formula, system, theory, remark, result
decomposition of surface-bound SiH2I2 to surface-bound SiHI2 and H on Si-terminated CoSi2(111) bearing an EtCp precoverage of 3.4 per nm², lateral cell area: 1.49 nm², r2SCAN+rVV10//rev-vdW-DF2, "the same calculation in rev-vdW-DF2 missed its lab check on clean surfaces' barriers; the layer has a lower arrangement that the search missed; the barrier may be too low, as DFT didn't follow the whole path", transition-state energy relative to the adsorbed reactant 1.89 eV; E_TS relative to the gas-phase reactant 1.38 eV
CH3CH(CH3)OH* → CH3C(CH3)OH* + H* on Mo(110) precovered with 10.7 O/nm², lateral cell area: 1.12 nm², RPBE//rev-vdW-DF2, the layer has a lower arrangement that the search missed, "transition-state energy relative to the adsorbed reactant 1.75 eV; coverage-induced shift of the transition-state energy from its clean-surface value, both relative to the gas phase 0.51 eV"
reaction HfH(cyclo[CCHCHCHCH])(NH)Cl* → Hf(cyclo[CCHCHCHCH])(NH)Cl* + H* on Hf/N-terminated HfN(100), -, rev-vdW-DF2, this method missed its lab check, transition-state energy relative to the adsorbed reactant 0.63 eV
the reaction AlH3(N(CH3)3)* → AlH2(N(CH3)3)* + H* on Ru(0001) precovered with 11.8 F per nm², 1.02 nm² cell, optB88-vdW//rev-vdW-DF2, the same calculation in rev-vdW-DF2 missed its lab check on clean surfaces' barriers; an adsorbed state may be short-lived; it may split as it lands; the saddle has no imaginary mode on a rigid slab; the saddle is mainly another motion than the bond's breaking, transition-state energy relative to the adsorbed reactant 0.00 eV
reaction Ir(MeCp)(chd)* → Ir(cyclo[C(CH2)CHCHCHCH])(chd)* + H* on Ir(211) precovered with 5.5 H per nm², "1.82 nm² cell, chd: 1,3-cyclohexadiene", RPBE//rev-vdW-DF2, "an adsorbate's ring lies on the surface, and has nearly left its metal", transition-state energy relative to the adsorbed reactant 0.76 eV
cleavage of N2O* into NO* and N* on the (111) face of rhodium predosed with 2.5 Me-amd per square nanometre, "1.57 nm² cell, Me-amd: N,N'-dimethylacetamidinate", r2SCAN+rVV10//rev-vdW-DF2, the same calculation in rev-vdW-DF2 missed its lab check on clean surfaces' barriers; the slab's lower magnetic state isn't used, "transition-state energy relative to the adsorbed reactant 0.21 eV; E_a,rev (from separately adsorbed products) 2.21 eV; E_TS relative to the gas-phase reactant -0.88 eV"
"I abstraction from adsorbed Al(N(CH3)2)3I, yielding Al(N(CH3)2)3* + I*, on the Al-terminated (110) surface of D023 ZrAl3", -, optB88-vdW//rev-vdW-DF2, the same calculation in rev-vdW-DF2 missed its lab check, transition-state energy relative to the adsorbed reactant 0.60 eV
reaction AlH(Cp)* → AlH* + (Cp)* on Al-terminated Ni2Al3(10-11), -, r2SCAN+rVV10//rev-vdW-DF2, the same calculation in rev-vdW-DF2 missed its lab check, transition-state energy relative to the adsorbed reactant 0.47 eV
reaction HfCp2Cl2* → HfCpCl2* + (Cp)* on Si-terminated HfSi(210) (axes b < c < a), -, rev-vdW-DF2, this method missed its lab check; DFT didn't follow the whole path, transition-state energy relative to the adsorbed reactant 0.90 eV; E_TS relative to the gas-phase reactant -1.05 eV
decomposition of CH3C* into CH2C* and H* over Ni/Si-terminated NiSi(010) (lattice constants ordered b < a < c), -, RPBE//rev-vdW-DF2, -, transition-state energy relative to the adsorbed reactant 0.74 eV
"Ni(PF3)4* → Ni(PF3)3* + PF3* over NiAl(110) terminated by Al and Ni, CH3 precoverage 2.4 nm⁻²", lateral cell area: 1.64 nm², optB88-vdW//rev-vdW-DF2, the same calculation in rev-vdW-DF2 missed its lab check on clean surfaces' barriers, "transition-state energy relative to the adsorbed reactant 1.14 eV; E_TS relative to the gas-phase reactant 0.47 eV; coverage-induced shift of the transition-state energy from its clean-surface value, both relative to the gas phase -0.10 eV"
reaction acac* → CH3C(O)CHC(CH2)O* + H* on Al/Cu-terminated η2-CuAl(001) (axes b < c < a), acac: acetylacetonate, rev-vdW-DF2, this method missed its lab check, transition-state energy relative to the adsorbed reactant 0.75 eV
reaction SiH3CH3* → CH3* + SiH3* on Si-terminated PtSi(011) (axes b < a < c) precovered with 3.8 CH3 per nm², lateral cell area: 1.58 nm², r2SCAN+rVV10//rev-vdW-DF2, the same calculation in rev-vdW-DF2 missed its lab check on clean surfaces' barriers, "transition-state energy relative to the adsorbed reactant 1.24 eV; E_a,rev (from separately adsorbed products) 2.76 eV; E_TS relative to the gas-phase reactant 0.90 eV"
reaction Cu(Me-amd)* → Cu(CH3NC(CH2)NCH3)* + H* on Al/Cu-terminated θ-CuAl2(101), "Me-amd: N,N'-dimethylacetamidinate", RPBE//rev-vdW-DF2, -, transition-state energy relative to the adsorbed reactant 1.77 eV; E_TS relative to the gas-phase reactant -1.64 eV
the reaction CH2CNH* → CH2CN* + H* on Al/Ru-terminated RuAl(110), -, optB88-vdW//rev-vdW-DF2, the same calculation in rev-vdW-DF2 missed its lab check, transition-state energy relative to the adsorbed reactant 1.34 eV; E_TS relative to the gas-phase reactant -1.15 eV
reaction Nb(CH3)3Cl2* → Nb(CH3)2Cl2* + CH3* on Si-terminated NbSi2(10-12) precovered with 6.5 CH3 per nm², lateral cell area: 1.53 nm², RPBE//rev-vdW-DF2, "the surface itself rearranges; the barrier may be far too high, as the path may not begin at the reactant's lowest pose; the saddle has no imaginary mode on a rigid slab; the layer rearranges into a higher form than its reference, and a lower one may exist; may include a further rebuilding of the surface; the reactant is unbound in this method, so this means little", transition-state energy relative to the adsorbed reactant 3.79 eV
"SiCl3(ads) → SiCl2(ads) + Cl(ads) on NiSi2(111) (Si termination, O precoverage 7.8 nm⁻²)", lateral cell area: 1.15 nm², r2SCAN+rVV10//rev-vdW-DF2, the same calculation in rev-vdW-DF2 missed its lab check on clean surfaces' barriers; the surface itself rearranges; the layer rearranges into a lower form than its reference; the layer has a lower arrangement that the search missed; counts from the reactant's rearranged layer; the search may have missed a lower arrangement of the layer; may include a further rebuilding of the surface, transition-state energy relative to the adsorbed reactant 0.21 eV
the reaction Ni(tmeda)Cl* → Ni(tmeda)* + Cl* on Ni(111), tmeda: tetramethylethylenediamine, RPBE//rev-vdW-DF2, -, transition-state energy relative to the adsorbed reactant 0.04 eV
surface reaction SiBr2I2_ads → SiBrI2_ads + Br_ads on tetragonal MoSi2(110) terminated by both Mo and Si atoms, -, r2SCAN+rVV10//rev-vdW-DF2, "the same calculation in rev-vdW-DF2 missed its lab check; the barrier may be too low, as DFT didn't follow the whole path", transition-state energy relative to the adsorbed reactant 0.27 eV; E_TS relative to the gas-phase reactant -2.57 eV
Ta(NH3)I5* → TaI5* + NH3* on the N-terminated ε-TaN(10-11) surface, -, rev-vdW-DF2, "this method missed its lab check; the path may rise further; only an estimate, as no saddle converged; a reactant or product has no intact minimum; further bonds break past the saddle", transition-state energy relative to the adsorbed reactant 0.05 eV
dissociation of adsorbed SiHCl3 into adsorbed SiCl3 and adsorbed H on the Si-terminated (011) surface of IrSi (b < a < c setting) precovered with 7.6 Cl per nm², lateral cell area: 1.57 nm², rev-vdW-DF2, "this method missed its lab check on clean surfaces' barriers; the layer rearranges into a higher form than its reference, and a lower one may exist", "transition-state energy relative to the adsorbed reactant 1.19 eV; E_TS relative to the gas-phase reactant 0.87 eV; coverage-induced shift of the transition-state energy from its clean-surface value, both relative to the gas phase 1.30 eV"
WO2Cl2(a) → WO2Cl(a) + Cl(a) on Si-terminated t-WSi2(112) predosed to a coverage of 7.2 H atoms/nm², lateral cell area: 1.24 nm², r2SCAN+rVV10//rev-vdW-DF2, "the same calculation in rev-vdW-DF2 missed its lab check on clean surfaces' barriers; the layer rearranges into a higher form than its reference, and a lower one may exist; the saddle has no imaginary mode on a rigid slab", transition-state energy relative to the adsorbed reactant 0.81 eV
"AlH(CH3)2(ads) → Al(CH3)2(ads) + H(ads) on Al3Ti(110) (Al termination, Cl precoverage 10.0 nm⁻²)", lateral cell area: 1.4 nm², RPBE//rev-vdW-DF2, "the surface itself rearranges; an adsorbed state may be short-lived; the layer has a lower arrangement that the search missed; the barrier may be far too high, as the path may not begin at the reactant's lowest pose; the saddle has no imaginary mode on a rigid slab; may include a further rebuilding of the surface", transition-state energy relative to the adsorbed reactant 0.25 eV
bond scission in Ta(CH3)3Cl2* to give Ta(CH3)2Cl2* and CH3* on Si-terminated TaSi2(10-12) with a pre-existing I adlayer of 6.5 atoms per nm², lateral cell area: 1.53 nm², rev-vdW-DF2, "this method missed its lab check on clean surfaces' barriers; the surface itself rearranges; an adsorbed state may be short-lived; the layer rearranges into a higher form than its reference, and a lower one may exist; the search may have missed a lower arrangement of the layer; only an estimate, as no saddle converged", transition-state energy relative to the adsorbed reactant 1.80 eV